Calculations on an O atom (bonded to 2 In and 1 Ga; 2.71 Å from the defect) at an O vacancy holding two H (charge +2; as one H on metal and a hydroxyl; the missing O was bonded to 4 In; nearest metals In at 2.1 Å, In at 2.3 Å, In at 2.5 Å, In at 2.6 Å and Ga at 3.3 Å) in In-Ga-Zn oxide (amorphous, 4:1:1 metal atomic ratio) with LAK on r²SCAN geometries (remark: such values missed their lab check; a learned potential made the glass) yield a ¹⁷O NMR quadrupolar coupling parameter C_Q of 4.47 MHz.

With HSE06 ΔSCF on r²SCAN+rVV10 geometries, we obtain for an N atom (bonded to 2 C, and to Al of the surface) of intact adsorbed pyridine on bare non-crystalline Al₂O₃ (coverage 0.90 per nm²) (remark: not checked against measurements; one small patch, and a learned potential made the glass; a bond of the surface opens; less sure, as electrons probably drifted into a level that the hole pulls down) a ΔBE(N 1s) relative to N bonded to 2 C in gaseous pyridine of 2.24 eV.

With r²SCAN+rVV10, we obtain for the TaN/o-Hf₀.₅Zr₀.₅O₂/TaN stack in short circuit ((001)-oriented Pca2_1 film, Ta-terminated (111) electrodes) (10 cation planes thick, ordered alloy, rock-salt TaN strained to fit the film, abrupt single-domain model, polarization counted from cubic fluorite, planes counted from the interface that the polarization points away from) (remark: not checked against measurements; an electrode reconstructed) a polar cation–anion offset (out of plane, cation plane no. 8) of 0.32 Å and a polar cation–anion offset (out of plane, cation plane no. 9) of 0.32 Å.

With PBEsol on HSE06 geometries, we obtain for a substitutional gold impurity at the silicon site in 4H-SiC (4H polytype, charge -1, spin 1, on the hexagonal site of Si, about Cs symmetry, nucleus: Si with 4 C at 1.82 to 1.89 Å, 3.16 Å from the atom with the most spin) (remark: the ground state is unsure; the isotropic part lacks core polarization) an isotropic part of the ²⁹Si hyperfine tensor of 5.30 MHz and a ²⁹Si anisotropic hyperfine parameter b (with A∥ = a + 2b) of 0.14 MHz.